bare β-Si3N4(10-10), Cl atom (bonded to Si of the surface; one of 2 alike) of reacted ZrCl4 (split into Cl2Zr (on N and Si) and 2 × Cl (on Si)), coverage 0.76 per nm² by r2SCAN ΔSCF on r2SCAN+rVV10 geometries (remark: not checked against measurements; other products may be lower) => core-level Cl 2p3/2 binding-energy shift (relative to Cl bonded to Zr in gaseous ZrCl4) -0.70 eV, initial-state part of the Cl 2p3/2 shift (relative to Cl bonded to Zr in gaseous ZrCl4) 0.01 eV, final-state (screening) part of the Cl 2p3/2 shift (relative to Cl bonded to Zr in gaseous ZrCl4) -0.71 eV